First-principles data

1. BaLuO$_2$Cl (P4mm): PBEsol calculated bandgap 3.27 eV
2. CdI2-type SnSe$_2$: PET-OMat-S+D3(BJ) (machine-learned potential) (remark: without LO-TO splitting) ω$_{max}$(Γ) 246 cm⁻¹
3. high-temperature Ru$_2$Ge$_3$, (001)-plane biaxial strain: +3%, cell clamped out of plane: HSE06 calculated bandgap 0.67 eV [expt.: unstrained Ru2Ge3 (tetragonal high-temperature phase, P-4c2): band gap = 0.34 eV (high-temperature phase, gap derived from resistivity, resistivity vs temperature)]
4. ordered TiGa$_{0.2}$Al$_{0.8}$ (P4/mmm): r2SCAN ρ$_{ph}$(300 K) in the ab plane 14.13 micro-ohm cm, ρ$_c$ (phonon-limited, 300 K) 32.85 micro-ohm cm, electron-phonon interaction constant lambda 0.373, electron mean free path λ (300 K) 5.941 nm
5. ZnZrRuRh (F-43m): HSE06 (remark: without LO-TO splitting) ω$_{max}$(Γ) 196 cm⁻¹
6. Rh$_2$CuAl (P4mm): PBEsol lowest zone-center optical phonon frequency (negative if imaginary) 142.7 cm⁻¹
7. Ag$_2$CS$_3$ (P2$_1$/m): r2SCAN average nearest-neighbor distance for sulfur atoms 1.710 angstrom
8. GaAl$_3$As$_2$PSb (Cm): HSE06 average volume per atom 23.8 A^3/atom
9. HfPtZn (P2$_1$/m): LDA DOS within ~0.4 eV of E$_F$ 0.454 states/eV per atom
10. K$_4$Na$_2$PSb (P-6m2): r2SCAN (remark: without LO-TO splitting) ω$_{max}$(Γ) 179 cm⁻¹
11. Nb$_2$CuCS$_2$ (P3m1): MN15-L DOS within ~0.2 eV of E$_F$ 0.246 states/eV per atom
12. SbAsN$_6$ (R3), +1% axial strain in the [11-20] direction: PBEsol average volume per atom 11.7 A^3/atom
13. Cd$_2$HgZn$_3$Se$_6$ (P3m1): PBEsol average volume per atom 25.3 A^3/atom
14. tetragonal BaTiN2 (P4/nmm): HISS average volume per atom 15.7 A^3/atom
15. In$_2$AlPSb$_2$ (P3m1): PBEsol C$_{44}$ 21.94 GPa, isotropic Poisson ratio (VRH) 0.292, empirically estimated Vickers hardness 3.788 GPa, aggregate compressional wave velocity V$_P$ 4.143 km/s, transverse acoustic velocity v$_T$ in polycrystalline form 2.245 km/s, θ$_D$^el 241.3 K
16. Ti$_3$Mo (Amm2): PET-OMat-S (machine-learned potential) compression modulus 127 GPa
17. NbMn (Pm-3m): PBEsol+DMFT calculated bandgap 0.00 eV
18. SrTiF$_5$ (C2/c): PBEsol largest on-site spin moment 0.734 μ_B
19. ordered BaSe$_{0.75}$Te$_{0.25}$ (I4/mmm): r2SCAN+D3(BJ) static ε$_r$ 12.6
20. ScBiO$_3$ (Cc): PBE0 calculated bandgap 4.72 eV
21. SrZn$_2$Bi$_2$ (P-3m1): HSE12s lowest zone-center optical phonon frequency (negative if imaginary) 33.70 cm⁻¹
22. AgBSSe (I2$_1$2$_1$2$_1$): PET-OMat-S (machine-learned potential) formation enthalpy -0.15 eV atom⁻¹
23. Sc2RuGa (P4/mmm), at 1.5 GPa: PET-OMat-S (machine-learned potential) (remark: without LO-TO splitting) ω$_{max}$(Γ) 313 cm⁻¹
24. Y$_2$InAlN$_4$ (P3m1): MGGAC calculated minimum direct band gap 1.734 eV